Computed values

Compound	Case	Functional	Remark	Result
amorphous Si3N4 film surface with NH2 and NH site densities of 4.3 and 4.3 nm⁻², respectively	reaction RuO4 → RuO4* (in which the surface's Si-N bond parts) at a full inhibitor layer of HCOOH (bound by HCOOH + NH2* → CHO2* + NH3; 4.3 per nm²), less one molecule per cell,, 1.16 nm² cell, gas at 10 Pa	transition-state theory on rev-vdW-DF2//r²SCAN+rVV10	not checked against measurements; a higher saddle may lie on the way; from a constrained structure, not a true saddle; its edge-sharing tetrahedra may be unusually reactive; one patch of a glass that a learned potential made; other bonds change too; the product can fall back, so it assumes a further step that takes 1 s; the slab has a lower form; with estimated vibrations	log10 of the net rate per site in s⁻¹ at 150 °C, for this reaction in the absence of competing ones -25.1; log10 of the net rate per site in s⁻¹ at 250 °C, for this reaction in the absence of competing ones -20.2; log10 of the net rate per site in s⁻¹ at 350 °C, for this reaction in the absence of competing ones -18.3
a-TiO2 (4.1 OH/nm²)	reaction O-H* + MoOF4 → O-MoOF3* + HF, 1.46 nm² cell, gas at 10 Pa	transition-state theory on optB88-vdW//r²SCAN+rVV10	r2SCAN+rVV10 missed its lab check on sticking probabilities; one patch of a glass that a learned potential made	log10 of the net rate per site in s⁻¹ at 150 °C, for this reaction in the absence of competing ones 4.3; log10 of the net rate per site in s⁻¹ at 250 °C, for this reaction in the absence of competing ones 4.2; log10 of the net rate per site in s⁻¹ at 350 °C, for this reaction in the absence of competing ones 3.8; log10 of the net rate per site in s⁻¹ at 450 °C, for this reaction in the absence of competing ones 3.3
pristine TiN(100)	reaction MoO2Cl2 → MoO2Cl* + Cl* at a full inhibitor layer of thiophene (bound by thiophene → C4H3S* + ½ H2; 3.9 per nm²), less one molecule per cell,, 1.78 nm² cell, gas at 10 Pa	transition-state theory on rev-vdW-DF2//r²SCAN+rVV10	not checked against measurements; its electronic state is in doubt; the inhibitors move aside, over an unknown barrier; the product can fall back, so it assumes a further step that takes 1 s; with estimated vibrations	log10 of the net rate per site in s⁻¹ at 250 °C, for this reaction in the absence of competing ones -3.3; log10 of the net rate per site in s⁻¹ at 400 °C, for this reaction in the absence of competing ones -2.3; log10 of the net rate per site in s⁻¹ at 550 °C, for this reaction in the absence of competing ones -1.7
SiOCH, modeled as methylated amorphous SiO2 with 2.8 Si-CH3 and 1.4 OH per nm²	reaction O-[C4H12NSi]* + Ru(EtCp)2 → O-Ru(EtCp)* + [C4H12NSi]EtCp (Ru(EtCp)2 = bis(ethylcyclopentadienyl)ruthenium) at a full inhibitor layer of bis(dimethylamino)dimethylsilane (bound by SiMe2(NMe2)2 + H* → SiC4H12N* + C2H7N; 0.7 per nm²), 1.45 nm² cell, gas at 10 Pa	transition-state theory on rev-vdW-DF2//r²SCAN+rVV10	not checked against measurements; a higher saddle may lie on the way; from a constrained structure, not a true saddle; one patch of a glass that a learned potential made; the slab may have a lower form; with estimated vibrations	log10 of the net rate per site in s⁻¹ at 150 °C, for this reaction in the absence of competing ones -38.5; log10 of the net rate per site in s⁻¹ at 250 °C, for this reaction in the absence of competing ones -31.4; log10 of the net rate per site in s⁻¹ at 350 °C, for this reaction in the absence of competing ones -26.5
a-Al2O3 (7.2 OH/nm²)	reaction SnCl4 → SnCl3* + Cl*, 1.11 nm² cell, gas at 10 Pa	transition-state theory on r²SCAN+rVV10	this method missed its lab check on sticking probabilities; one patch of a glass that a learned potential made; other bonds change too; the product can fall back, so it assumes a further step that takes 1 s; the slab has a lower form; with estimated vibrations	log10 of the net rate per site in s⁻¹ at 150 °C, for this reaction in the absence of competing ones -5.9; log10 of the net rate per site in s⁻¹ at 250 °C, for this reaction in the absence of competing ones -5.2; log10 of the net rate per site in s⁻¹ at 350 °C, for this reaction in the absence of competing ones -6.1; log10 of the net rate per site in s⁻¹ at 450 °C, for this reaction in the absence of competing ones -7.3
amorphous HfO2 with 6.7 OH per nm²	reaction [C6H6N]* + HfCl4 → Cl* + [C6H6N]HfCl3 at a full inhibitor layer of aniline (bound by aniline + OH* → C6H6N* + H2O; 4.2 per nm²), less one molecule per cell,, 1.19 nm² cell, gas at 10 Pa	transition-state theory on optB88-vdW//r²SCAN+rVV10	not checked against measurements; from a constrained structure, not a true saddle; one patch of a glass that a learned potential made; the products lie above the transition state; with estimated vibrations	log10 of the net rate per site in s⁻¹ at 150 °C, for this reaction in the absence of competing ones 0.1; log10 of the net rate per site in s⁻¹ at 250 °C, for this reaction in the absence of competing ones -0.3; log10 of the net rate per site in s⁻¹ at 350 °C, for this reaction in the absence of competing ones -0.5
bare Ru(0001) surface	reaction Ru(tmm)(CO)3 → Ru(tmm)(CO)2* + CO* (Ru(tmm)(CO)3 = tricarbonyl(trimethylenemethane)ruthenium) at a full inhibitor layer of 3-hexyne (bound by hexyne → C6H9* + ½ H2; 3.2 per nm²), less one molecule per cell,, 1.57 nm² cell, gas at 10 Pa	transition-state theory on rev-vdW-DF2//r²SCAN+rVV10	not checked against measurements; from a constrained structure, not a true saddle; the inhibitors move aside, over an unknown barrier; the top may be a constrained point on the way into the layer; with estimated vibrations	log10 of the net rate per site in s⁻¹ at 150 °C, for this reaction in the absence of competing ones -14.1; log10 of the net rate per site in s⁻¹ at 250 °C, for this reaction in the absence of competing ones -11.6; log10 of the net rate per site in s⁻¹ at 350 °C, for this reaction in the absence of competing ones -9.8
a-MoO3 with 4.1 OH/nm² (Mo native oxide model)	reaction O-H* + HfCl4 → O-HfCl3* + HCl at a full inhibitor layer of aniline (bound by aniline + OH* → C6H6N* + H2O; 2.7 per nm²), less one molecule per cell,, 1.46 nm² cell, gas at 10 Pa	transition-state theory on optB88-vdW//r²SCAN+rVV10	not checked against measurements; a structure isn't fully relaxed; from a constrained structure, not a true saddle; one patch of a glass that a learned potential made; with estimated vibrations	log10 of the net rate per site in s⁻¹ at 150 °C, for this reaction in the absence of competing ones 4.2; log10 of the net rate per site in s⁻¹ at 250 °C, for this reaction in the absence of competing ones 4.1; log10 of the net rate per site in s⁻¹ at 350 °C, for this reaction in the absence of competing ones 4.1
amorphous WO3 with 4.1 OH per nm² (a model of tungsten's native oxide)	reaction O-H* + Hf(NMe2)4 → O-Hf(NMe2)3* + HNMe2 (Hf(NMe2)4 = tetrakis(dimethylamido)hafnium) at a full inhibitor layer of acetic acid (bound by AcOH + OH* → C2H3O2* + H2O; 3.4 per nm²), 1.46 nm² cell, gas at 10 Pa	transition-state theory on r²SCAN+rVV10	not checked against measurements; from a constrained structure, not a true saddle; may be too low, as electrons probably enter the slab's coarsely sampled conduction band; one patch of a glass that a learned potential made; the true top may be higher; with estimated vibrations	log10 of the net rate per site in s⁻¹ at 150 °C, for this reaction in the absence of competing ones 2.8; log10 of the net rate per site in s⁻¹ at 250 °C, for this reaction in the absence of competing ones 1.2; log10 of the net rate per site in s⁻¹ at 350 °C, for this reaction in the absence of competing ones 0.2
bare Mo(110) surface	reaction Mo(NtBu)2(NMe2)2 → Mo(NtBu)(NMe2)2* + NtBu* (Mo(NtBu)2(NMe2)2 = bis(tert-butylimido)bis(dimethylamido)molybdenum) at a full inhibitor layer of trimethoxy(propyl)silane (bound by Si(nPr)(OMe)3 → SiC5H13O2* + CH2O* + ½ H2; 2.0 per nm²), less one molecule per cell,, 1.54 nm² cell, gas at 10 Pa	transition-state theory on r²SCAN+rVV10	not checked against measurements; a structure isn't fully relaxed; from a constrained structure, not a true saddle; the final products' energy is unknown; the inhibitors move aside, over an unknown barrier; the top may be a constrained point on the way into the layer; with estimated vibrations	log10 of the net rate per site in s⁻¹ at 150 °C, for this reaction in the absence of competing ones -37.4; log10 of the net rate per site in s⁻¹ at 250 °C, for this reaction in the absence of competing ones -31.4; log10 of the net rate per site in s⁻¹ at 350 °C, for this reaction in the absence of competing ones -27.3
wurtzite-type CoO(0001) surface with a bridging OH coverage of 5.7 nm⁻² (model of the native oxide of Co)	reaction HfCl4 → HfCl3* + Cl* at a full inhibitor layer of acetic acid (bound by AcOH + OH* → C2H3O2* + H2O; 5.7 per nm²), less one molecule per cell,, 1.40 nm² cell, gas at 10 Pa	transition-state theory on rev-vdW-DF2//r²SCAN+rVV10	not checked against measurements; from a constrained structure, not a true saddle; other bonds change too; the product can fall back, so it assumes a further step that takes 1 s; this method nearly closes the oxide's gap; with estimated vibrations	log10 of the net rate per site in s⁻¹ at 150 °C, for this reaction in the absence of competing ones -4.5; log10 of the net rate per site in s⁻¹ at 250 °C, for this reaction in the absence of competing ones -3.4; log10 of the net rate per site in s⁻¹ at 350 °C, for this reaction in the absence of competing ones -3.0
Si(100)-(2×1):H with one H per dimer atom	reaction Si-H* + MoCl5 → Si-MoCl4* + HCl, 1.18 nm² cell, gas at 10 Pa	transition-state theory on r²SCAN+rVV10	this method missed its lab check on sticking probabilities; with estimated vibrations	log10 of the net rate per site in s⁻¹ at 150 °C, for this reaction in the absence of competing ones -0.8; log10 of the net rate per site in s⁻¹ at 250 °C, for this reaction in the absence of competing ones -0.7; log10 of the net rate per site in s⁻¹ at 350 °C, for this reaction in the absence of competing ones -0.6; log10 of the net rate per site in s⁻¹ at 450 °C, for this reaction in the absence of competing ones -0.5
bare W(110) surface	reaction MoOCl4 → MoOCl3* + Cl* at a full inhibitor layer of butylphosphonic acid (bound by BuPO3H2 → PC4H10O3* + ½ H2; 5.4 per nm²), less one molecule per cell,, 1.48 nm² cell, gas at 10 Pa	transition-state theory on rev-vdW-DF2//r²SCAN+rVV10	not checked against measurements; a product has no bond to the surface, and might desorb; each molecule is taken to wait as the bound ion; the adsorbed precursor is ionized, so this holds only at about one per cell; the inhibitors move aside, over an unknown barrier; the product can fall back, so it assumes a further step that takes 1 s; the reference layer relaxed to a lower form; with estimated vibrations	log10 of the net rate per site in s⁻¹ at 250 °C, for this reaction in the absence of competing ones -0.4; log10 of the net rate per site in s⁻¹ at 400 °C, for this reaction in the absence of competing ones -0.5; log10 of the net rate per site in s⁻¹ at 550 °C, for this reaction in the absence of competing ones -0.7
bare Ir(111) surface	reaction MoO2Cl2 → MoO2Cl* + Cl*, 1.02 nm² cell, gas at 10 Pa	transition-state theory on rev-vdW-DF2//r²SCAN+rVV10	this method missed its lab check on sticking probabilities; a higher saddle may lie on the way; the adsorbed molecule has a nearly broken bond; the product can fall back, so it assumes a further step that takes 1 s	log10 of the net rate per site in s⁻¹ at 150 °C, for this reaction in the absence of competing ones 2.9; log10 of the net rate per site in s⁻¹ at 250 °C, for this reaction in the absence of competing ones 2.4; log10 of the net rate per site in s⁻¹ at 350 °C, for this reaction in the absence of competing ones 1.7; log10 of the net rate per site in s⁻¹ at 450 °C, for this reaction in the absence of competing ones -0.2
bare Cu(111) surface	reaction TaCl5 → TaCl4* + Cl*, 0.88 nm² cell, gas at 10 Pa	transition-state theory on optB88-vdW//r²SCAN+rVV10	r2SCAN+rVV10 missed its lab check on sticking probabilities; the product can fall back, so it assumes a further step that takes 1 s	log10 of the net rate per site in s⁻¹ at 150 °C, for this reaction in the absence of competing ones 2.2; log10 of the net rate per site in s⁻¹ at 250 °C, for this reaction in the absence of competing ones -0.7; log10 of the net rate per site in s⁻¹ at 350 °C, for this reaction in the absence of competing ones -2.7; log10 of the net rate per site in s⁻¹ at 450 °C, for this reaction in the absence of competing ones -4.0